Calculations on an ultrathin sheet of SnZrS4 (in-plane uniaxial ε = +3%, ⊥ shortest lattice translation) with DFT-PBE yield an ionization energy of 6.55 eV.
Calculations on AlGaN2 (space group P3m1) (-1% uniaxial strain along [1-100]) with DFT-PBE yield a static dielectric constant of 9.6.